* Cu2GeSe2S (Cmc21): r2SCAN meta-GGA atomic volume 20 Å³/atom